Computed values

crystal & case & functional & remark & result \\
\hline
initially bare NbN(100), after adsorbing 5.2 H per nm² & reaction H(g) → H(surface), 0.78 nm² cell & rev-vdW-DF2//r2SCAN+rVV10 & not checked against measurements; a rebuilt layer, which a real surface needn't reach & mean reaction energy (from zero up to this coverage) -2.43 eV \\
a-In–Ga–Zn–O with cation ratio In:Ga:Zn = 3:1:1 & O atom (bonded to 3 In; 3.49 Å from the defect) at an O vacancy holding one H (charge -1; as H on metal; the missing O was bonded to 4 In; nearest metals In at 2.2 Å, In at 2.3 Å, In at 2.5 Å, In at 2.6 Å and Ga at 3.5 Å) & LAK on r2SCAN geometries & such values missed their lab check; a learned potential made the glass; it may ionize in a larger cell; metals trap two of the electrons, and in HSE06 such forms are almost never as stable as charge +1 & quadrupole coupling C_Q of ¹⁷O 5.13 MHz \\
RuCp2 adsorbed on fluorinated α-Al2O3(1-102), with 8.2 terminal F and 8.2 bridging F per nm² & molecularly adsorbed at 0.82 per nm² & HSE06-D3//r2SCAN+rVV10 & not checked against measurements; the clean slab may have lower forms; the surface is metastable, as it has a lower form; a bond of the surface opens & adsorption energy (negative if bound) -2.45 eV \\
O vacancy in the near-interface region of La-doped HfO$_{2}$/SiO$_{2}$ on Si(001) & 1.0 Å into the amorphous HfO2 from interface 2, the first interface of SiO2 with HfO2, total charge +1, reaction: H in the O vacancy → the vacancy + H on a nearby anion & hybrid DFT (HSE06) & one path at one site in one model; an end point may not be fully relaxed; may include a change elsewhere in the stack; the path dips below its start; not checked against measurements & forward barrier 1.30 eV; reaction energy (final less initial state) 0.64 eV \\
clean Ge(001)-(2×1) apart from the reaction site & reaction F* + H* → HF(g) (recombinative desorption) at facing atoms of two dimer rows (Ge-F and Ge-H), lateral cell area of 2.56 nm² & transition-state theory on rev-vdW-DF2//r2SCAN+rVV10 & r2SCAN+rVV10 missed its lab check on barriers & log10 of the rate constant of crossing the barrier in s⁻¹ (300 °C) 1.3; log10 of the rate constant of crossing the barrier in s⁻¹ (400 °C) 3.1; log10 of the rate constant of crossing the barrier in s⁻¹ (500 °C) 4.5 \\
gas-phase dissociation YCp2(SiH3)⁻ → YCp2⁻ + SiH3 & - & ωB97M-V//ωB97X-D3(BJ) & not checked against measurements; spin-contaminated & dissociation energy at 0 K 3.12 eV \\
a-In–Ga–Zn–O with cation ratio In:Ga:Zn = 1:4:1 & O atom (neighbours Ga at 1.88 Å (which has 4 O), Ga at 1.93 Å (4 O), In at 2.31 Å (6 O); 2.22 Å from the defect) at an O vacancy (charge +2; the missing O was bonded to 1 Ga and 2 Zn; nearest metals Ga at 2.2 Å, Zn at 2.4 Å, Zn at 2.6 Å, Ga at 3.2 Å and Ga at 3.5 Å) & r2SCAN with half a core hole & such values missed their lab check; a learned potential made the glass; includes a lasting rearrangement of the glass & shift of the onset of the O K-edge absorption (relative to the same atom without the defect) -0.25 eV; shift of the centroid of the O K-edge absorption (relative to the same atom without the defect) 0.13 eV \\
V_Si near the SiO$_{2}$/Si$_{0.75}$Ge$_{0.25}$(110) interface (Si$_{0.75}$Ge$_{0.25}$ pseudomorphic to Si) & distance from interface 1 into the Si$_{0.75}$Ge$_{0.25}$: 2.9 Å & TASK & one site in one model; shallow levels aren't counted; includes a wider rearrangement of the stack; its rebonding leaves an atom further out short of a bond & stable charge with the Fermi level at the VBM of Si0.75Ge0.25 0.00 e; stable charge with the Fermi level at the CBM of Si0.75Ge0.25 -2 e \\
slab model of the orthorhombic Pca21 Hf$_{0.5}$Zr$_{0.5}$O$_{2}$ (111) surface (free-standing, 5 cation layers) & c-axis polarization, plane-by-plane Hf/Zr alternation, top and bottom each with 4 × (2 F in place of one O) per 45 Å² cell & LDA on r2SCAN+rVV10 geometries & not checked against measurements; includes the effect of the field from its faces' net charge & excess energy per surface area (mean of both faces, relative to the crystal and free HF and H2O at 0 K) -1.050 J/m²; energy relative to the bulk monoclinic (P21/c) phase and free HF and H2O at 0 K -254.3 meV per cation \\
bare tetragonal SrTiO3(001), TiO2-ended & ordered monolayer of the phosphonic acid C4H11O3P (R-PO(OH)2 → RPO3H* + H*, R = butyl, H* on a surface anion) & BEEF-vdW on rev-vdW-DF2 geometries & not checked against measurements; a small difference, which magnifies errors & reaction energy per added molecule (on going from 2.20 to 3.30 per nm², negative if favourable) -2.8 eV \\
CH$_{2}$CCH$_{2}$ adsorbed on the Si-terminated NiSi$_{2}$(111) surface pre-covered by 15.6 Ni nm⁻² & lateral cell area: 1.15 nm² & RPBE//rev-vdW-DF2 & the same calculation in rev-vdW-DF2 missed its lab check on clean surfaces & adsorption energy (negative if bound) -0.53 eV; change in adsorption energy from the clean surface (positive if weaker) 0.65 eV \\
α-cristobalite SiO2(101) with 4.9 single silanols per nm² & band of the Mo-O stretch of O bonded to Mo and Si (mixed with the Si-O stretch of O bonded to Mo and Si; bend of OH bonded to Si; one mode per cell) at the reacting site after the step O-H* + MoCl5 → O-MoCl4* + HCl, 1.6 nm² cell & rev-vdW-DF2 & such values missed their lab check in r2SCAN+rVV10; the product may have lower forms & harmonic wavenumber 930 cm-1 \\
SiO2 on 4H-SiC(11-20) & C atom (bonded to 3 Si at 1.78 to 1.79 Å; 2.1 Å from the defect's centre; 3.5 Å into the 4H-SiC from the interface) at a Si vacancy (charge -3; spin moment 1 μB; 5.3 Å into the 4H-SiC from the interface) in a stack & HSE06 ΔSCF & atoms' shifts narrowly missed their lab check; one small model of the interface; the mean of any spin-split line & core-level C 1s binding-energy shift (relative to the mean line inside the 4H-SiC without the defect) -3.01 eV \\
4H-SiC & complex formed by P incorporated on the C sublattice and Ti incorporated on the Si sublattice, on the quasi-cubic site of C and the quasi-cubic site of Si, net spin 0 μB at charge +1 and 1 μB at charge 0 & hybrid DFT (HSE06) & from an extrapolated curve; such barriers missed their lab check, and real ones can be far lower & classical capture barrier from the configuration-coordinate curves (electron capture at charge +1) 0.12 eV \\
a-In–Ga–Zn–O with cation ratio In:Ga:Zn = 1:1:2 & O atom (bonded to 1 Ga and 2 Zn; 3.01 Å from the defect) at an O vacancy holding one H (charge -1; as H on metal; the missing O was bonded to 1 In, 1 Ga and 1 Zn; nearest metals Ga at 1.7 Å, In at 2.2 Å, Zn at 2.4 Å, Zn at 3.1 Å and Zn at 3.2 Å) & HSE06 on r2SCAN geometries & such values missed their lab check; a learned potential made the glass; it may ionize in a larger cell; metals trap two of the electrons, and in HSE06 such forms are almost never as stable as charge +1 & quadrupole coupling C_Q of ¹⁷O 4.94 MHz \\
LiF(100) surface & ligand transfer F* + SiCl(CH3)3 → Cl* + SiF(CH3)3, which hands Cl to a top Li atom (originally bonded to 5 F), A = 1.18 nm² per surface cell & ωB97M-V//r2SCAN+rVV10 & r2SCAN+rVV10 missed its lab check on barriers; the product has a lower form & overall barrier (largest rise from any state to a later one, desorption included) 1.89 eV \\